We ran r2SCAN+rVV10 on Rb5Sb4 (C2/m) and found that its energy of formation is -0.57 eV per atom. We ran r2SCAN+rVV10 on Ag3K2CsAs2 (R-3m) and found that its energy of formation is -0.45 eV per atom. When Y2TlGe2 (P4/mbm) is calculated with DFT (r2SCAN), the energy of formation is -0.73 eV per atom. We ran DFT (r2SCAN) on NaNiP3 (Cmmm) (no spin) and found that its energy of formation is -0.27 eV per atom. We ran DFT (r2SCAN) on MoRb3N3 (Cmcm) and found that its energy of formation is -0.38 eV per atom. When SnZnF6 (R-3) is calculated with DFT (r2SCAN), the energy of formation is -2.69 eV per atom. When Al2CuTe3I (Cm) is calculated with r2SCAN+rVV10, the energy of formation is -0.48 eV per atom. When AlNaS2 (C2/c) is calculated with r2SCAN+rVV10, the energy of formation is -1.42 eV per atom. When MnCu2P2 (P-3m1) is calculated with DFT (r2SCAN), the energy of formation is -0.23 eV per atom. We ran DFT (r2SCAN) on GaLi3SiO5 (Pna21) and found that its energy of formation is -2.54 eV per atom. When CaMoAs2 (P63/mmc) is calculated with DFT (r2SCAN), the energy of formation is -0.74 eV per atom. We ran DFT (PBEsol) on BiAgTe3 (R3m) and found that its energy of formation is 0.03 eV per atom. When KB6 (Pm-3m) is calculated with DFT (r2SCAN), the energy of formation is -0.08 eV per atom. In the lab, InAu (phase not stated) shows a formation enthalpy of -10.8 kcal/mol (298.15 K). We ran DFT (r2SCAN) on InAu (P63/mmc) and found that its energy of formation is -0.28 eV per atom. We ran DFT (r2SCAN) on NbTi6Zr (R3m) and found that its energy of formation is 0.10 eV per atom. When ScAsS (P4/nmm) is calculated with DFT (PBEsol), the energy of formation is -1.43 eV per atom. We ran DFT (r2SCAN) on MgLi2Si (R-3m) and found that its energy of formation is -0.15 eV per atom. We ran DFT (r2SCAN) on Hg2BaNa3 (P6/mmm) and found that its energy of formation is -0.26 eV per atom. When Ti2Na2Sb2O (I4/mmm) is calculated with r2SCAN+rVV10, the energy of formation is -1.26 eV per atom. When CuMnAs2 (P-3m1) is calculated with DFT (r2SCAN), the energy of formation is -0.19 eV per atom. We ran r2SCAN+rVV10 on CsZnSbTe3 (Cmcm) and found that its energy of formation is -0.62 eV per atom. When YbAuBi (P63mc) is calculated with r2SCAN+rVV10, the energy of formation is -0.74 eV per atom. When Ba4N2HCl (R-3m) is calculated with r2SCAN+rVV10, the energy of formation is -1.19 eV per atom. When inverse perovskite Ba3GeO (Pnma) is calculated with r2SCAN+rVV10, the energy of formation is -1.56 eV per atom.